Simulation summary

Y2Sc2AlN5 (space group R3m), +1% uniaxial strain along [1-100] by r2SCAN (remark: without LO-TO splitting) -> top zone-centre optical mode 663 cm^-1
Fe2As2O7 (space group C2/m) by HSE06 (remark: doubtful: it relaxed to a cell whose proportions differ from the given one's by over 8%) -> net spin moment 0.73 μB per atom